Calculated properties

When layered hexagonal GaN alloyed with Gd (33.3% of the cation sublattice), flat layers imposed (in-plane lattice fixed to that of wurtzite (0001) at -3% biaxial strain, one Ga₃₂Gd₁₆N₄₈ special quasirandom structure) is calculated with r2SCAN+rVV10, the mean Bader charge of Ga is 1.56 e, the mean Bader charge of Gd is 1.92 e and the mean Bader charge of N is -1.68 e.

When GaN:Sr,Zr (12.5 and 12.5 cat%, respectively), layered hexagonal structure with the layers fixed flat (σ = 0, single SQS configuration, Ga₃₆Sr₆Zr₆N₄₈) is calculated with r2SCAN+rVV10, the mean Bader charge of Ga is 1.64 e, the mean Bader charge of Zr is 2.33 e, the mean Bader charge of Sr is 1.42 e and the mean Bader charge of N is -1.70 e.

We ran r2SCAN+rVV10 on antipolar orthorhombic (Pbca) HfO2 with Ga on 9.38% of the cation sites and P on 9.38% of the cation sites (stress-free, one quasi-random Hf26Ga3P3O64 cell) and found that its mean Bader charge of Ga is 2.00 e, its mean Bader charge of Hf is 2.73 e, its mean Bader charge of P is 3.81 e and its mean Bader charge of O is -1.38 e.